DFT results

Crystal, Space group, Case, Method, Surface formation energy [J/m2]
Ga4P2AsSb, R3m, "(11-20) surface, 4.0 Å film", MACE-MPA-0 (machine-learned potential), 0.5